DFT results

crystal  case  functional  remark  ¹⁷O NMR quadrupolar coupling parameter C_Q [MHz]  EFG asymmetry parameter η
reduced-density amorphous InGaZnO4 (ρ = 5.53 g cm⁻³)  O atom (bonded to 1 In and 2 Ga at 1.87 to 2.20 Å), defect-free, melt-quenched sample 6  DFT-r2SCAN  such values missed their lab check; a learned potential made the glass  6.07  0.51